Computed values

1. MgCo3O(PO4)3 in P-1, #2: r2SCAN+U avg. Bader charge (Mg) 1.80 e, avg. Bader charge (Co) 1.77 e, avg. Bader charge (P) 3.88 e, avg. Bader charge (O) -1.44 e